First-principles data

crystal  system  theory  remark  stable charge state at the VBM of amorphous HfO2 [e]  thermodynamically stable charge state for E_F at the a-HfO2 CBM [e]
V_O–2H complex near the interface of a-HfO2 on a-SiO2  5.5 Å into the amorphous SiO2 from interface 1  TASK  one site in one model; shallow levels aren't counted; the passivant doesn't stay bonded at the defect; its depth differs with its charge  4  0.00
interstitial O near the interface of amorphous HfO2 on amorphous Al2O3  5.1 Å into the amorphous Al2O3 from interface 2, bonded to 2 O at charge +2, bonded to 3 Al at charge -2  hybrid DFT (HSE06)  one site in one model; shallow levels aren't counted; includes a wider rearrangement of the stack; the defect moves or rebonds away from this site; its depth differs with its charge  2  -2